Simulation summary

- monoclinic FeCo3Ni2 (space group P2/m, no. 10): PBEsol polycrystalline longitudinal elastic wave velocity vl 6.317 km/s, speed of sound (shear waves, polycrystal) 3.351 km/s, Debye temperature from elastic constants 508.6 K
- cubic PtAl7 (space group Fm-3m, no. 225): EAM (force field) polycrystalline longitudinal elastic wave velocity vl 5.616 km/s, speed of sound (shear waves, polycrystal) 2.922 km/s, Debye temperature from elastic constants 388.7 K
- monoclinic In2Ga2AlAs2Sb3 (space group Cm, no. 8): PBEsol polycrystalline longitudinal elastic wave velocity vl 4.128 km/s, speed of sound (shear waves, polycrystal) 2.315 km/s, Debye temperature from elastic constants 251.7 K
- monoclinic Al2Ga3Sb2As3 (space group Cm, no. 8): PET-OMAD-S (machine-learned potential) polycrystalline longitudinal elastic wave velocity vl 4.590 km/s, speed of sound (shear waves, polycrystal) 2.625 km/s, Debye temperature from elastic constants 297.0 K
- orthorhombic TaNbCo (space group Fmmm, no. 69): PBEsol polycrystalline longitudinal elastic wave velocity vl 5.209 km/s, speed of sound (shear waves, polycrystal) 2.518 km/s, Debye temperature from elastic constants 341.2 K
- monoclinic Sr4CdAg3In4 (space group Pm, no. 6): PBEsol polycrystalline longitudinal elastic wave velocity vl 3.371 km/s, speed of sound (shear waves, polycrystal) 1.807 km/s, Debye temperature from elastic constants 200.5 K
- rhombohedral Ti2CrMo3 (space group R-3m, no. 166): HSE06 polycrystalline longitudinal elastic wave velocity vl 6.471 km/s, speed of sound (shear waves, polycrystal) 3.192 km/s, Debye temperature from elastic constants 426.6 K
- orthorhombic Cs3BrCl2 (space group Cmcm, no. 63): PBEsol polycrystalline longitudinal elastic wave velocity vl 2.436 km/s, speed of sound (shear waves, polycrystal) 1.273 km/s, Debye temperature from elastic constants 121.3 K
- YCo2Zn (space group R3m): PBEsol polycrystalline longitudinal elastic wave velocity vl 4.870 km/s, speed of sound (shear waves, polycrystal) 2.612 km/s, Debye temperature from elastic constants 342.2 K
- monoclinic MgCd2ZnS3O (space group Pm, no. 6): PBEsol polycrystalline longitudinal elastic wave velocity vl 4.735 km/s, speed of sound (shear waves, polycrystal) 2.175 km/s, Debye temperature from elastic constants 268.3 K
- ZnInGaTe2Se2 (space group C2): PBEsol+U+D3(BJ)-ATM polycrystalline longitudinal elastic wave velocity vl 3.413 km/s, speed of sound (shear waves, polycrystal) 1.893 km/s, Debye temperature from elastic constants 209.4 K
- orthorhombic Al2Ga2Sb3P (space group Cmm2, no. 35): PBEsol polycrystalline longitudinal elastic wave velocity vl 4.715 km/s, speed of sound (shear waves, polycrystal) 2.675 km/s, Debye temperature from elastic constants 297.1 K